At the PBEsol+SOC level, tetragonal PrTeCl [P4/nmm, tetragonal] shows a calculated bandgap energy of 0.00 eV.
According to vdW-DF3-opt2, tetragonal RbCaSb (100) [P4/nmm, tetragonal] (13.3 Å slab) has a calculated bandgap energy of 0.84 eV.
According to HSE, tetragonal Sr2Zr2Sb2OF2 (100) [I4/mmm, tetragonal] (4.3 Å slab) has a calculated bandgap energy of 0.35 eV.
At the HSE level, tetragonal BaAg2Al2 [P4/nmm, tetragonal] shows a calculated bandgap energy of 0.00 eV.